Calculated properties

The recoil ejection of OH from the surface of rearranged form of amorphous HfO2 with F, then modified (added HF: 3.3 per nm²) (single trajectory, recoil energy 8.114 eV, whole OH group kicked along the outward surface normal, 3 O–Hf bonds to the surface, group's O atom 3.07 Å below the topmost atom, 1.19 nm² cell, 0 K) was studied in r²SCAN molecular dynamics (remark: a learned potential made the glass), where its magnetic moment within the OH's atomic spheres (at 77.11 fs) equals 0.63 μB and its magnetic moment within the OH's atomic spheres (at 98.53 fs) equals 0.64 μB.

An O atom (bonded to 2 Si at 1.61 to 1.64 Å with an angle of 145°; 3.5 Å from the defect's centre; 1.0 Å into the amorphous SiO2 from the Si0.75Ge0.25/SiO2 interface at the channel's upper face) at an O vacancy with added H and OH (charge 0; 0.2 Å into the amorphous SiO2 from the Si0.75Ge0.25/SiO2 interface at the channel's upper face) in a stack of HfO2/SiO2 on strained Si0.75Ge0.25(001) lattice-matched in plane to Si was studied in r²SCAN ΔSCF on HSE06 geometries (remark: atoms' shifts narrowly missed their lab check; one small model of the interface; the alloy is an ordered stand-in), where its core-level O 1s binding-energy shift (relative to the same atom without the defect) equals 0.15 eV.

Within transition-state theory on RPBE with PBEsol's prefactor, a single Pd adatom at an A step (with a square microfacet) of Hf(0001) (remark: the same calculation in r2SCAN+rVV10 missed its lab check on barriers; the slab's magnetism may be an artefact) is found to have a rate per path of descending the step by a hop (25 °C) of 8.2e-06 s⁻¹, a rate per path of descending the step by a hop (100 °C) of 0.027 s⁻¹, a rate per path of descending the step by a hop (250 °C) of 270 s⁻¹ and a rate per path of descending the step by a hop (400 °C) of 44000 s⁻¹.

The band of the C-C stretch of CH bonded to two C and Hf (the lower in wavenumber of 2 such; one mode per cell) at the reacting site after the step O-H* + O-Hf(C5H5)(NMe2)2* → (O)2Hf(C5H5)(NMe2)* + HNMe2 (earlier: HfCp(NMe2)3 binds at O-H and loses NMe2 as HNMe2) on OH-terminated amorphous SiO2 (4.1 OH nm⁻²) (cell area 1.5 nm²) was studied in rev-vdW-DF2 (remark: one small patch, and a learned potential made the glass; the product may have lower forms), where its mean length of the stretching bonds equals 1.422 Å.

Within HSE06 ΔSCF on r²SCAN+rVV10 geometries, a Co atom (bonded to 5 C and Co; one of 2 alike) of intact adsorbed dicobalt hexacarbonyl tert-butylacetylene on hydroxylated monoclinic ZrO2(-111), with 4.5 bridging OH per nm² (coverage 0.75 per nm²) (remark: not checked against measurements; at best metastable, as a reacted form is lower; less sure, as electrons probably drifted into a level that the hole pulls down; less sure for a transition metal in a compound) is found to have a core-level Co 2p3/2 binding-energy shift (relative to Co bonded to 5 C and Co in gaseous CCTBA) of -0.60 eV.

Within transition-state theory on r²SCAN+rVV10, a single Ge adatom on Mg(0001) (remark: this method missed its lab check on barriers; the prefactor is assumed, and may be tenfold off) is found to have a rate per path of exchange with a surface atom (25 °C) of 140000 s⁻¹, a rate per path of exchange with a surface atom (100 °C) of 4.1e+06 s⁻¹, a rate per path of exchange with a surface atom (250 °C) of 1.9e+08 s⁻¹ and a rate per path of exchange with a surface atom (400 °C) of 1.6e+09 s⁻¹.

The band of the bend of SiH bonded to three Si (4 modes per cell) at the reacting site after the step SiH3CH3(g) → SiH3* + CH3* (at two bonded surface atoms (bare Si and bare Si)) on Si(110) with adsorbed H covering the rest of the surface (cell area 1.3 nm²) was studied in DFT-PBEsol (remark: not checked against measurements; the product may have lower forms), where its infrared intensity (per cell, field normal to the surface) equals 1.9 km/mol.

Within DFT (r2SCAN), an In atom (with a share of the trapped electrons; neighbours O at 2.03, 2.16 and 2.19 Å; nearest metal Zn at 2.69 Å; 1.64 Å from the defect) at an O vacancy with one H 3.5 Å away (charge -1; as H on metal; the missing O was bonded to 2 In and 1 Zn; the metals nearest to the vacant site are In at 1.6 Å, Zn at 1.7 Å, Zn at 1.8 Å, In at 3.6 Å and Zn at 4.0 Å) in non-crystalline In–Ga–Zn oxide with [In]:[Ga]:[Zn] = 2:1:2 (remark: a learned potential made the glass; metals trap two of the electrons, and in HSE06 such forms are almost never as stable as charge +1) is found to have a gain of s electrons in the atom's sphere (relative to the same atom without the defect) of 0.10.

An N atom (bonded to 2 C and Si) of intact adsorbed SiH3(NEt2) on Ru(0001) fully covered with fcc-site H (adsorbed at an areal density of 0.99/nm²) was studied in PBEsol ΔSCF on r²SCAN+rVV10 geometries (remark: its lab check passed, but had no case like this), where its core-level N 1s binding energy (from the Fermi level, calibrated to one measured line) equals 398.35 eV.

Within PBEsol on HSE06 geometries, the (Al_Hf–La_Zr) defect complex in HZO [Pc] (polar orthorhombic phase, Hf and Zr in alternate (001) planes, charge -1, spin 1/2, about C1 symmetry, nucleus: Al with 5 O at 1.84 to 1.98 Å, part of the defect, 1.87 Å from the atom with the most spin) (remark: this charge is never the stable one; the isotropic part lacks core polarization) is found to have an isotropic ²⁷Al hyperfine coupling a of -8.82 MHz and an axial ²⁷Al hyperfine coupling b (A∥ = a + 2b) of 1.01 MHz.

Within HSE06 on r²SCAN geometries, a Ga atom (bonded to 4 O at 1.86 to 1.89 Å) (the higher in coupling of 2 such) in amorphous In-Ga oxide (In:Ga = 1:1) (defect-free, quenched sample 5) (remark: such values missed their lab check; a learned potential made the glass) is found to have a quadrupole coupling C_Q of ⁷¹Ga of -11.5 MHz.

An O atom (of a hydroxyl; neighbours Ga at 1.84 Å (which has 4 O), Ga at 1.93 Å (5 O); H at 1.008 Å; 1.01 Å from the defect) at interstitial H (charge +1; as a hydroxyl; nearest metals Ga at 2.3 Å, Ga at 2.5 Å, Ga at 2.5 Å, Ga at 2.7 Å and Zn at 2.8 Å) in amorphous Ga-Zn oxide (Ga:Zn = 2:1) was studied in DFT (r2SCAN) (remark: not checked against measurements; a learned potential made the glass; includes a lasting rearrangement of the glass; without the cell's charged background, about 0.2 eV higher per unit of positive charge; with the core hole its sign may differ), where its initial-state O 1s binding-energy shift (relative to its element's mean in the defect-free film) equals 0.66 eV and its initial-state O 1s binding-energy shift (relative to the same atom without the defect) equals 0.99 eV.

Within hybrid DFT (HSE06), the (Li_Al–Si_Al) defect complex in 2H-aluminum nitride (lowest-energy structure taken separately for each charge) (remark: not checked against measurements) is found to have a transition level above the valence band top at a hydrostatic volume change of -1.5% (0/-1) of 1.350 eV, a transition level above the valence band top at a hydrostatic volume change of +1.5% (0/-1) of 1.355 eV, a transition level above the valence band top at -2% biaxial strain in the (001) plane (0/-1) of 1.454 eV, a transition level above the valence band top at +2% biaxial strain in the (001) plane (0/-1) of 1.216 eV, a transition level above the valence band top at -1% strain under uniaxial stress along [100] in the most favourable orientation (0/-1) of 1.375 eV and a transition level above the valence band top at +1% strain under uniaxial stress along [100] in the most favourable orientation (0/-1) of 1.326 eV.

Within r²SCAN+rVV10//rev-vdW-DF2, Si2H6* + Br* -> SiH3SiH2* + HBr* on Mo/Si-terminated tetragonal MoSi2 (110) (remark: the same calculation in rev-vdW-DF2 missed its lab check; an adsorbate has partly split) is found to have an activation barrier from the separately adsorbed reactants of 1.20 eV.

Within r²SCAN on HSE06 geometries, the (Li_Mg–Na_Mg) defect complex in magnesia [Fm-3m] (charge -1, spin 1/2, about Cs symmetry, nucleus: Mg with 6 O at 2.03 to 2.14 Å, 2.03 Å from the atom with the most spin) (remark: HSE06, which gave the structure, may spread the hole too far; the isotropic part lacks core polarization) is found to have an isotropic ²⁵Mg hyperfine coupling a of 2.91 MHz and an axial ²⁵Mg hyperfine coupling b (A∥ = a + 2b) of -0.30 MHz.

The removal of one surface atom as CF4(g) on diamond(111), with one H on each top C atom, after replacing 13.7 H per nm² by F (0.88 nm² surface cell) was studied in rev-vdW-DF2//r²SCAN+rVV10 (remark: not checked against measurements; an upper bound), where its removal energy (at the easiest site found, with any ligands taken from the surface) equals 7.42 eV.

The reaction N(g) → N(surface) on N-covered Mo(211) at a coverage of 6.2 N atoms/nm², starting from the clean surface (0.97 nm² surface cell) was studied in RPBE//r²SCAN+rVV10 (remark: r2SCAN+rVV10 missed its lab check; r2SCAN+rVV10's magnetism here may be an artefact), where its mean reaction energy (from zero up to this coverage) equals -6.19 eV.

Fe_i in c-boron nitride (charge state -1, 1 unpaired electron) was studied in HSE06 (partly with r²SCAN force constants) + T-matrix (remark: not checked against measurements; the defect's scattering is probably a little low; a charged defect's resonance can depend on the cell's size; leaves out scattering by the defect's spin or reorientation; from a small supercell, whose images affect the defect strongly), where its lowest resonant phonon-scattering frequency (sharp or broad, from the scattering phase shifts) equals 3.9 THz.

Within HISS, O_i point defect near the interface of a-Al2O3 on a-In3GaZn2O8 (2.6 Å into the amorphous In3GaZn2O8 from interface 2, bonded to 1 O + 1 Zn at charge +1, bonded to 1 Ga + 1 In + 1 Zn at charge -2, Fermi level at the VBM of amorphous In3GaZn2O8, against O2 molecules) (remark: one site in one model; not checked against measurements) is found to have a formation energy (charge 0) of 0.73 eV.

The band of the symmetric Si-N stretch of NH bonded to two Si (mixed with the symmetric Si-C stretch of CH3 bonded to Si; rock of CH3 bonded to Si; one mode per cell) at the reacting site after the step N-H* + SiMe2(NMe2)2 → N-SiMe2(NMe2)* + HNMe2 on β-Si3N4(0001) with surface densities of 6.0 nm⁻² for NH2 and 6.0 nm⁻² for NH (cell area 1.5 nm²) was studied in DFT-PBEsol (remark: such values missed their lab check in r2SCAN+rVV10; the product may have lower forms; less sure, as it couples to atoms that were held), where its harmonic wavenumber equals 686 cm-1.

The reaction Br* + H* → HBr(g) (recombinative desorption) at an adatom and the nearest rest atom (Ge-Br and Ge-H) on otherwise clean Ge(111)-(2×2) with adatoms (1.66 nm² surface cell) was studied in r²SCAN+rVV10, where its zero-point correction to the reaction energy (to the separated products) equals -0.07 eV.

O diffusion along the coincidence interface of Ir(111) with bcc Ta(110) (6:5 coincidence cell, rotation angle 19.5°, Ta strained by 0.8% and -1.3%) was studied in RPBE (remark: the same calculation in r2SCAN missed its lab check; an idealized interface; metastable, as the host can rebuild around the defect), where its energy of the substitutional O above the most stable state of O there equals 0.25 eV.

an α-In2Se3-structured AlGaSe2Te monolayer ordered Se-Al-Te-Ga-Se from its bottom face (AbCaB (6-fold/6-fold, centred middle anion) vs. polar phase with 4-fold metal at bottom, cell fixed at the polar one) was studied in DFT (LDA) (remark: not checked against measurements; rough, as the gap is nearly or fully closed; the gap closes away from the polar form, so it's sensitive to the k-mesh; the polar form is unstable), where its energy relative to the polar form equals -219.33 meV per 5-atom cell.

Within DFT-PBEsol, La-doped monoclinic HfO2 (P21/c) with La on 6.25% of cation sites and charge-compensating vacancies on 1.56% of O sites (+3% biaxial strain relative to the polar phase's (111) plane, lowest-energy orientation for this phase, one Hf30La2O63 SQS cell) (remark: not checked against measurements) is found to have a shortest edge of the pseudocubic cell of 4.994 Å, a middle edge of the pseudocubic cell of 5.160 Å and a longest edge of the pseudocubic cell of 5.343 Å.

Within DD-RSH-CAM, W_Mg in MgZnSe2 [P-4m2] (chemically ordered alloy) is found to have a distance from the W atom to its nearest neighbour, Se (charge +3) of 2.37 Å, a displacement of the W atom from the lattice site (charge +3) of 0.01 Å, a distance from the W atom to its nearest neighbour, Se (charge +2) of 2.44 Å, a displacement of the W atom from the lattice site (charge +2) of 0.00 Å, a distance from the W atom to its nearest neighbour, Se (charge +1) of 2.51 Å and a displacement of the W atom from the lattice site (charge +1) of 0.04 Å.

Within r²SCAN ΔSCF on r²SCAN+rVV10 geometries, an F atom (in F5Mo; bonded to Mo; one of 3 alike) of reacted MoF6 (split into F5MoO (with O from the slab, on In) and F (on In)) on bixbyite-phase In2O3 (111) surface after fluorination (3.4 × 10¹⁴ bridging F atoms/cm²) (adsorbed at an areal density of 0.56/nm²) (remark: its lab check passed, but had no case like this; other products may be lower; less sure, as electrons probably drifted into a level that the hole pulls down) is found to have a core-level F 1s binding energy (from the vacuum level of the adsorbate-free surface, calibrated to one measured line) of 691.23 eV.

Within rev-vdW-DF2, ferromagnetic Ni(111) with one Ni atom at a depth of 2.0 Å replaced by Zr (remark: this method missed its lab check on pure metals) is found to have a substitution energy (Zr taken from solid Zr, Ni returned to ferromagnetic solid Ni) of -1.25 eV and a segregation energy (from the like site 4.0 Å deep, negative if this site is favored) of -0.36 eV.

Within hybrid DFT (HSE06), a vacancy of O next to a vacancy of O in θ-Al2O3 [C2/m] (charge +1, spin 1/2, on the O site with 3 Al at a mean 1.83 Å and the O site with 3 Al at a mean 1.79 Å, about C1 symmetry, nucleus: Al with 2 O at 1.78 to 1.81 Å, with the most spin) (remark: this charge is never the stable one; the isotropic part lacks core polarization) is found to have an isotropic ²⁷Al hyperfine coupling a of -9.55 MHz and an axial ²⁷Al hyperfine coupling b (A∥ = a + 2b) of 27.3 MHz.

Cl_i in zinc-blende boron arsenide (charge state +1, free-carrier scattering neglected, defect concentration 1 × 10²⁰ cm⁻³) was studied in PBEsol (partly with r²SCAN force constants) + T-matrix and Boltzmann transport (remark: the same calculation in r2SCAN missed its lab check on dopants that give free carriers; from a small supercell, whose images affect the defect strongly; rough, as an atom is too loosely held to be harmonic), where its lattice thermal conductivity at 300 K (with only the defect's force-constant change, as if it had no mass) equals 139 W/(m K).

Within transition-state theory on HSE06-D3(BJ) on r²SCAN+rVV10 geometries, one H atom on free-standing graphene with a Stone-Wales defect (remark: not checked against measurements; bonds of the sheet break open; the atom probably desorbs more easily than it passes; rough, by a factor of ten or more; no tunnelling) is found to have a log10 of the rate of crossing the barrier through the sheet in s⁻¹ (from where it lands, 25 °C) of -37.6 and a log10 of the rate of crossing the barrier through the sheet in s⁻¹ (from where it lands, 400 °C) of -9.2.

The reaction Cu(PMe3)* + Cl* → Cu vacancy + CuCl(PMe3)(g) at a top Cu atom (originally bonded to 3 Cl) on CuCl(110) (1.60 nm² cell) was studied in HSE06-D3(BJ)//r²SCAN+rVV10 (remark: not checked against measurements; the whole slab distorted, so it may not be the real surface), where its desorption energy of the etch product equals 2.16 eV.

Co [P63/mmc] (under a constant hydrostatic pressure of 4 GPa, in tension along [0001], other stresses relaxed, stress and strain counted from the hydrostatic state) was studied in DFT-PBEsol (remark: past the first instability in PBEsol), where its transverse strain (perpendicular to the load and to [2-1-10], at 12.5% tensile strain) equals -2.0 %, its transverse strain (perpendicular to the load and to [2-1-10], at 15% tensile strain) equals -2.2 %, its transverse strain (perpendicular to the load and to [2-1-10], at 17.5% tensile strain) equals -2.6 %, its transverse strain (perpendicular to the load and to [2-1-10], at 20% tensile strain) equals -2.8 %, its transverse strain (perpendicular to the load and to [2-1-10], at 22.5% tensile strain) equals -3.0 % and its transverse strain (perpendicular to the load and to [2-1-10], at 25% tensile strain) equals -3.2 %.